Calculations on orthorhombic thulium orthochromite with Meep, on r2SCAN with the gap of HSE06 yield a wire-grid extinction ratio at 193 nm of 10.9 dB and a wire-grid transmittance at 193 nm of 47 %.
Calculations on orthorhombic chromium phosphide (Pnma, #62) with Meep, on r2SCAN yield a wire-grid extinction ratio at 193 nm of 22.1 dB and a wire-grid transmittance at 193 nm of 32 %.
Calculations on orthorhombic CrVO4 (Cmcm) (gap: HSE06, wavelength: 193, period: 100, width: 30, height: 240) with Meep, on r2SCAN+U with the gap of HSE06 yield a wire-grid extinction ratio at 193 nm of 54.1 dB and a wire-grid transmittance at 193 nm of 10 %.
Calculations on monoclinic IrSbSe4 (C2/m, #12) with Meep, on r2SCAN+rVV10 with the gap of HSE06 yield a wire-grid extinction ratio at 193 nm of 21.7 dB and a wire-grid transmittance at 193 nm of 31 %.
With Meep, on r2SCAN+rVV10, we obtain for monoclinic Sc3Bi2Te (C2/m, #12) a wire-grid extinction ratio at 193 nm of 19.1 dB and a wire-grid transmittance at 193 nm of 28 %.
Calculations on Ta6Fe7 (R-3m) (gap: HSE06, wavelength: 193, period: 100, width: 30, height: 150) with an index that was given by hand (remark: with an index that was given by hand) yield a wire-grid extinction ratio at 193 nm of 11.5 dB, a wire-grid transmittance at 193 nm of 28 %, a film's refractive index n at 193 nm of 0.93 and a film's extinction coefficient k at 193 nm of 2.15.
With Meep, on r2SCAN, we obtain for rhombohedral Ba2CaC6O6N6 (R-3, #148) (gap: own, wavelength: 193, period: 100, width: 30, height: 150) a wire-grid extinction ratio at 193 nm of 16.1 dB and a wire-grid transmittance at 193 nm of 29 %.
With Meep, on r2SCAN+rVV10, we obtain for cubic Zr3Cu2O (P4132, #213) a wire-grid extinction ratio at 193 nm of 18.9 dB and a wire-grid transmittance at 193 nm of 28 %.
Calculations on trigonal NaIn2Sn3 (P-3m1, #164) with Meep, on r2SCAN+rVV10 yield a wire-grid extinction ratio at 193 nm of 2.3 dB and a wire-grid transmittance at 193 nm of 28 %.
Calculations on monoclinic Ti3GeO8 (P2/m, #10) (gap: HSE06, wavelength: 193, period: 100, width: 30, height: 150) with an index that was given by hand (remark: with an index that was given by hand) yield a wire-grid extinction ratio at 193 nm of 34.0 dB, a wire-grid transmittance at 193 nm of 30 %, a film's refractive index n at 193 nm of 2.07 and a film's extinction coefficient k at 193 nm of 1.08.
Calculations on Tm3PbC (Pm-3m) with Meep, on r2SCAN yield a wire-grid extinction ratio at 193 nm of 9.0 dB and a wire-grid transmittance at 193 nm of 25 %.
With Meep, on r2SCAN+rVV10 with the gap of HSE06, we obtain for TlBiSe2 (R-3m) a wire-grid extinction ratio at 193 nm of 3.6 dB and a wire-grid transmittance at 193 nm of 18 %.
With Meep, on r2SCAN, we obtain for orthorhombic ScRu2B3 (Cmcm, #63) (gap: HSE06, wavelength: 193, period: 100, width: 30, height: 150) a wire-grid extinction ratio at 193 nm of 23.9 dB and a wire-grid transmittance at 193 nm of 29 %.
Calculations on BaLu2Te4 (Pnma) with Meep, on r2SCAN+rVV10 with the gap of HSE06 yield a wire-grid extinction ratio at 193 nm of 25.1 dB and a wire-grid transmittance at 193 nm of 29 %.
Calculations on tetragonal TbSnTe (P4/nmm, #129) with Meep, on r2SCAN yield a wire-grid extinction ratio at 193 nm of 16.8 dB and a wire-grid transmittance at 193 nm of 30 %.
Calculations on orthorhombic ZrCoP (Pnma, #62) with Meep, on r2SCAN+rVV10 yield a wire-grid extinction ratio at 193 nm of 26.9 dB and a wire-grid transmittance at 193 nm of 29 %.
With Meep, on r2SCAN+U with the gap of HSE06, we obtain for triclinic Fe13Ti7O30 (P1, #1) a wire-grid extinction ratio at 193 nm of 35.9 dB and a wire-grid transmittance at 193 nm of 29 %.
With Meep, on r2SCAN, we obtain for rhombohedral K2Ba2Pt (R-3m, #166) a wire-grid extinction ratio at 193 nm of -0.2 dB and a wire-grid transmittance at 193 nm of 25 %.
Calculations on monoclinic Hf2SnSb3 (P21/m, #11) with Meep, on r2SCAN+rVV10 yield a wire-grid extinction ratio at 193 nm of 17.0 dB and a wire-grid transmittance at 193 nm of 35 %.
With Meep, on r2SCAN, we obtain for cubic MnPt7 (Fm-3m, #225) a wire-grid extinction ratio at 193 nm of 14.9 dB and a wire-grid transmittance at 193 nm of 25 %.
With Meep, on r2SCAN+U with the gap of HSE06, we obtain for TlFeO3 (Pnma) a wire-grid extinction ratio at 193 nm of 19.8 dB and a wire-grid transmittance at 193 nm of 27 %.
With Meep, on r2SCAN+rVV10, we obtain for eta-Zr3Zn3O a wire-grid extinction ratio at 193 nm of 18.1 dB and a wire-grid transmittance at 193 nm of 33 %.
With Meep, on r2SCAN, we obtain for Sm-type terbium a wire-grid extinction ratio at 193 nm of 4.6 dB and a wire-grid transmittance at 193 nm of 19 %.
With Meep, on r2SCAN+rVV10, we obtain for monoclinic Tb3As2S (C2/m, #12) a wire-grid extinction ratio at 193 nm of 26.0 dB and a wire-grid transmittance at 193 nm of 29 %.